{"compound": "TiSi2", "space_group": "Fddd", "system": "randomly placed interstitial H atoms, 6.2 per 100 lattice sites", "method": "DFT-PBEsol", "closest H···H contact [angstrom]": 2.08, "minimum interatomic distance r_min for H-Ti pairs [angstrom]": 1.79, "minimum interatomic distance r_min for H-Si pairs [angstrom]": 1.65, "closest Ti···Ti contact [angstrom]": 3.13, "minimum interatomic distance r_min for Ti-Si pairs [angstrom]": 2.47, "closest Si···Si contact [angstrom]": 2.44}
{"compound": "TiC", "space_group": "Fm-3m", "system": "randomly placed H atoms on C sites, 2.9 per 100 lattice sites, or 6% of the C sites", "method": "DFT-PBEsol", "closest H···H contact [angstrom]": 2.96, "minimum interatomic distance r_min for H-C pairs [angstrom]": 2.96, "minimum interatomic distance r_min for H-Ti pairs [angstrom]": 2.06, "closest C···C contact [angstrom]": 2.99, "minimum interatomic distance r_min for C-Ti pairs [angstrom]": 2.02, "closest Ti···Ti contact [angstrom]": 2.91}
{"compound": "WC", "space_group": "P-6m2", "system": "randomly placed H atoms on C sites, 2.9 per 100 lattice sites, or 6% of the C sites", "method": "DFT-PBEsol", "closest H···H contact [angstrom]": 3.87, "minimum interatomic distance r_min for H-C pairs [angstrom]": 2.63, "minimum interatomic distance r_min for H-W pairs [angstrom]": 2.00, "closest C···C contact [angstrom]": 2.82, "minimum interatomic distance r_min for C-W pairs [angstrom]": 2.16, "closest W···W contact [angstrom]": 2.79}
{"compound": "NiSi", "space_group": "Pnma", "system": "randomly placed interstitial H atoms, 6.2 per 100 lattice sites", "method": "DFT-PBEsol", "closest H···H contact [angstrom]": 2.98, "minimum interatomic distance r_min for H-Ni pairs [angstrom]": 1.64, "minimum interatomic distance r_min for H-Si pairs [angstrom]": 1.91, "closest Ni···Ni contact [angstrom]": 2.59, "minimum interatomic distance r_min for Ni-Si pairs [angstrom]": 2.21, "closest Si···Si contact [angstrom]": 2.54}
{"compound": "CuAl2", "space_group": "I4/mcm", "system": "randomly placed interstitial H atoms, 6.2 per 100 lattice sites", "method": "DFT-PBEsol", "closest H···H contact [angstrom]": 2.18, "minimum interatomic distance r_min for H-Cu pairs [angstrom]": 3.05, "minimum interatomic distance r_min for H-Al pairs [angstrom]": 1.66, "closest Cu···Cu contact [angstrom]": 2.43, "minimum interatomic distance r_min for Cu-Al pairs [angstrom]": 2.46, "closest Al···Al contact [angstrom]": 2.66}
{"compound": "Cu", "space_group": "Fm-3m, cubic", "system": "randomly located hydrogen interstitial defects (H_i), 2.9 per 100 lattice sites", "method": "DFT-PBEsol", "closest H···H contact [angstrom]": 2.57, "minimum interatomic distance r_min for H-Cu pairs [angstrom]": 1.79, "closest Cu···Cu contact [angstrom]": 2.46}
{"compound": "Al", "space_group": "Fm-3m, cubic", "system": "randomly located hydrogen interstitial defects (H_i), 12.0 per 100 lattice sites", "method": "DFT-PBEsol", "closest H···H contact [angstrom]": 1.93, "minimum interatomic distance r_min for H-Al pairs [angstrom]": 1.81, "closest Al···Al contact [angstrom]": 2.68}
{"compound": "Ta2N", "space_group": "P-3m1, trigonal", "system": "randomly distributed substitutional H on N sites, 3.0 per 100 lattice sites, or 9% of the N sites", "method": "DFT-PBEsol", "closest H···H contact [angstrom]": 2.92, "minimum interatomic distance r_min for H-N pairs [angstrom]": 3.02, "minimum interatomic distance r_min for H-Ta pairs [angstrom]": 2.11, "closest N···N contact [angstrom]": 3.03, "minimum interatomic distance r_min for N-Ta pairs [angstrom]": 2.13, "closest Ta···Ta contact [angstrom]": 2.93}
{"compound": "MoSi2", "space_group": "I4/mmm, tetragonal", "system": "randomly located hydrogen interstitial defects (H_i), 5.8 per 100 lattice sites", "method": "DFT-PBEsol", "closest H···H contact [angstrom]": 2.02, "minimum interatomic distance r_min for H-Mo pairs [angstrom]": 1.83, "minimum interatomic distance r_min for H-Si pairs [angstrom]": 1.71, "closest Mo···Mo contact [angstrom]": 3.17, "minimum interatomic distance r_min for Mo-Si pairs [angstrom]": 2.48, "closest Si···Si contact [angstrom]": 2.47}
{"compound": "WSi2", "space_group": "I4/mmm, tetragonal", "system": "randomly located hydrogen interstitial defects (H_i), 5.8 per 100 lattice sites", "method": "DFT-PBEsol", "closest H···H contact [angstrom]": 2.03, "minimum interatomic distance r_min for H-W pairs [angstrom]": 1.84, "minimum interatomic distance r_min for H-Si pairs [angstrom]": 1.71, "closest W···W contact [angstrom]": 3.18, "minimum interatomic distance r_min for W-Si pairs [angstrom]": 2.47, "closest Si···Si contact [angstrom]": 2.45}
{"compound": "TaN", "space_group": "P-6m2, hexagonal", "system": "randomly distributed substitutional H on N sites, 11.8 per 100 lattice sites, or 24% of the N sites", "method": "DFT-PBEsol", "remark": "many defects may have changed form on relaxing; not fully relaxed", "closest H···H contact [angstrom]": 1.84, "minimum interatomic distance r_min for H-N pairs [angstrom]": 2.14, "minimum interatomic distance r_min for H-Ta pairs [angstrom]": 1.86, "closest N···N contact [angstrom]": 2.65, "minimum interatomic distance r_min for N-Ta pairs [angstrom]": 2.00, "closest Ta···Ta contact [angstrom]": 2.43}
{"compound": "W", "space_group": "Im-3m, cubic", "system": "randomly located hydrogen interstitial defects (H_i), 3.0 per 100 lattice sites", "method": "DFT-PBEsol", "closest H···H contact [angstrom]": 2.72, "minimum interatomic distance r_min for H-W pairs [angstrom]": 1.82, "closest W···W contact [angstrom]": 2.64}